Q: What does Boltzmann transport at a constant relaxation time (r2SCAN's bands fitted to HSE06's, with spin-orbit coupling) give for BaAg2GeTe4 (I222)?
A: The peak power factor with electrons at 300 K for 10 fs is 6.4 μW/(cm K²), the peak power factor with electrons at 300 K for 10 fs along the best axis is 7.6 μW/(cm K²), the peak power factor with holes at 300 K for 10 fs is 3.6 μW/(cm K²), the peak power factor with holes at 300 K for 10 fs along the best axis is 5.7 μW/(cm K²), the Seebeck coefficient without doping at 300 K is 10 μV/K and the conductivity mass with 10²⁰ electrons per cm³ at 300 K is 0.41 mₑ.

Task: estimate the Boltzmann transport at a constant relaxation time (r2SCAN's bands fitted to HSE06's, with spin-orbit coupling) result for Sn3Ge (P2/c) (temperature: 300, bands: hse06, doping: 20).
Answer: peak power factor with electrons at 300 K for 10 fs 0.9 μW/(cm K²), peak power factor with electrons at 300 K for 10 fs along the best axis 1.0 μW/(cm K²), ratio of the best axis's peak power factor with electrons at 300 K to the worst axis's at that doping 1.2, Seebeck coefficient with 10²⁰ holes per cm³ at 300 K from the bands alone 62 μV/K, conductivity mass with 10²⁰ holes per cm³ at 300 K 0.42 mₑ and complexity factor with 10²⁰ holes per cm³ at 300 K 1.1

Task: estimate the Boltzmann transport at a constant relaxation time (r2SCAN's bands fitted to HSE06's, with spin-orbit coupling) result for Sc2La2O5 (Imma).
Answer: peak power factor with electrons at 300 K for 10 fs 8.4 μW/(cm K²), peak power factor with electrons at 300 K for 10 fs along the best axis 17.9 μW/(cm K²), peak power factor with holes at 300 K for 10 fs 6.6 μW/(cm K²), peak power factor with holes at 300 K for 10 fs along the best axis 16.1 μW/(cm K²), Seebeck coefficient without doping at 300 K 36 μV/K and conductivity mass with 10²⁰ electrons per cm³ at 300 K 0.49 mₑ

Task: estimate the Boltzmann transport at a constant relaxation time (r2SCAN's bands fitted to HSE06's, with spin-orbit coupling) result for tetragonal indium(II) telluride (I4/mcm).
Answer: peak power factor with electrons at 300 K for 10 fs 11.0 μW/(cm K²), peak power factor with electrons at 300 K for 10 fs along the best axis 11.4 μW/(cm K²), peak power factor with holes at 300 K for 10 fs 3.6 μW/(cm K²), peak power factor with holes at 300 K for 10 fs along the best axis 5.0 μW/(cm K²), Seebeck coefficient without doping at 300 K -86 μV/K and conductivity mass with 10²⁰ electrons per cm³ at 300 K 0.27 mₑ